{"compound": "ZnHfPN", "space_group": "R-3m", "system": "positive charge carriers (holes)", "method": "r2SCAN+SOC", "remark": "The undoped crystal's own electrons and holes change the coefficient by 10 μV/K or more up to 10¹⁹ per cm³ at 600 K and up to 10²⁰ at 900 K, and the second set's often at heavier doping and lower temperature too. Those values hang on the gap, and on giving electrons and holes the same relaxation time. r2SCAN usually makes a gap too narrow. HSE06 gives these bands a gap of 0.78 eV", "thermoelectric power at 300 K and a carrier density of 1e+18 cm⁻³ [μV K⁻¹]": 421, "thermoelectric power at 300 K and a carrier density of 1e+19 cm⁻³ [μV K⁻¹]": 239, "thermoelectric power at 300 K and a carrier density of 1e+20 cm⁻³ [μV K⁻¹]": 107, "thermoelectric power at 300 K and a carrier density of 1e+21 cm⁻³ [μV K⁻¹]": 18}